Simulation summary

Crystal & Space group & Case & Method & Remark & Net magnetic moment [μB/atom] & measured \\
\hline
TiTa$_{2}$AlCo$_{8}$ & P3m1, no. 156 & - & rev-vdW-DF2 & - & 0.2 & - \\
HfV$_{2}$Sb$_{3}$ & Cmcm, no. 63 & - & PBE & - & 0.1 & - \\
KNaNiF4 & Fmm2 & - & PW91 & - & 0.0 & - \\
MgGdCo$_{4}$ & F$\bar{4}$3m, no. 216 & - & PBEsol & not the ground state & 1.9 & - \\
MoSeO$_{4}$ & P2/m, no. 10 & under 2.5 GPa & PBEsol & - & 0.0 & - \\
CrWVO$_{6}$ & P$\bar{4}$2$_{1}$m, no. 113 & +2.4% biaxial strain parallel to (001) & r²SCAN & - & 0.6 & - \\
Fe$_{4}$WTeO$_{12}$ & Cmmm, no. 65 & - & RPBE & - & 0.3 & - \\
Co4Hf4Si7 & I4/mmm & - & PBE & - & 0.0 & - \\
Hf$_{2}$TiVSe$_{8}$ & Pm, no. 6 & - & PBEsol & - & 0.1 & - \\
K$_{2}$AgFeF$_{6}$ & Fm$\bar{3}$m, no. 225 & - & r²SCAN & not the ground state & 0.5 & - \\
CoMo & R$\bar{3}$m, no. 166 & - & WC & not the ground state & 0.2 & - \\
RbCuAlN2 & P-4m2 & +1% biaxial strain in the (001) plane, other dimensions held & AM05 & - & 0.1 & - \\
MnFeSn & P6$_{3}$/mmc, no. 194 & - & r²SCAN & - & 1.9 & - \\
TaNb$_{3}$CrN$_{5}$ & R3m, no. 160 & under 4 GPa & PBEsol & - & 0.2 & - \\
Sr$_{3}$Ni$_{2}$O$_{5}$ & Immm, no. 71 & biaxially strained by +2.4% in the (100) plane, cell otherwise fixed & PBE+U & - & 0.1 & - \\
Nb$_{5}$Mn$_{5}$Si$_{6}$ & P31m, no. 157 & - & WC & - & 0.5 & - \\
FePt$_{2}$Ni$_{9}$ & P4/mmm, no. 123 & - & LDA & - & 0.7 & - \\
BaV$_{2}$O$_{6}$ & C222, no. 21 & - & r²SCAN & - & 0.0 & - \\
YNiBi & F$\bar{4}$3m, no. 216 & with the lattice vectors of YPtBi & PBEsol & - & 0.0 & - \\
KLiMnO$_{2}$ & C2/m, no. 12 & - & r²SCAN & - & 0.0 & - \\
Ca$_{3}$GdCoO$_{6}$ & R$\bar{3}$c, no. 167 & - & PBE+U & - & 0.6 & - \\
Pb$_{3}$CoRhO$_{6}$ & C2/c, no. 15 & - & r²SCAN & - & 0.4 & - \\
CaMnNiO$_{4}$ & Pmmn, no. 59 & - & r²SCAN & - & 0.0 & - \\
Mn$_{2}$PdCdSb$_{2}$ & Pm, no. 6 & - & PBE & doubtful: the cells may differ in a second way, such as a distortion that only some of them made, so their differences needn't come from the stated change & 0.0 & - \\
SrNi5 & P6/mmm & on the lattice of LaNi5 & r2SCAN+rVV10 & - & 0.4 & - \\
Ag$_{4}$Cr$_{3}$CoO$_{8}$ & C2/m, no. 12 & - & PBE+U & - & 0.2 & - \\
γ′-Ni$_{3}$Al & Pm$\bar{3}$m, no. 221 & under 16 GPa & LDA & doubtful: the smearing may have much effect on the result & 0.0 & Ni3Al (L12, Pm-3m) at ambient pressure: saturation moment per atom 0.0575 μB \\
MnNiP2S6 & C2 & -3.6% biaxial strain in the (001) plane & LDA & - & 0.3 & - \\
LuEu$_{2}$Ni$_{2}$P$_{3}$ & Cmcm, no. 63 & - & PBE+U & - & 1.7 & - \\
HfVO$_{4}$ & Cmmm, no. 65 & +1.6% axial strain along [100] at fixed cross-section & PBEsol & - & 0.2 & - \\
La$_{3}$TiAl$_{2}$O$_{9}$ & P4/mmm, no. 123 & - & PBE & doubtful & 0.0 & - \\
Mn$_{2}$Co$_{3}$Ni$_{3}$ & P$\bar{4}$m2, no. 115 & - & RPBE & - & 1.4 & - \\